First-principles data

Compound & System & Method & Remark & Result \\
\hline
Te + Lu system (two neutral atoms in free space) & lowest-energy state found, ratio of the interatomic potential to the unscreened nuclear repulsion & scalar-relativistic r2SCAN & not checked against measurements & screening function (0.4 Å apart) 0.0611; screening function (0.45 Å apart) 0.0472; screening function (0.5 Å apart) 0.0372; screening function (0.6 Å apart) 0.0241; screening function (0.7 Å apart) 0.0161; screening function (0.8 Å apart) 0.0108 \\
an isolated pair of neutral As and La atoms & lowest electronic state found, the interaction energy over the bare nuclei's repulsion & scalar-relativistic r2SCAN & not checked against measurements; r2SCAN's free La atom has a configuration that isn't the lowest in CCSD(T) & screening function (1.8 Å apart) 0.000371; screening function (2 Å apart) -1.77e-05; screening function (2.2 Å apart) -0.000226 \\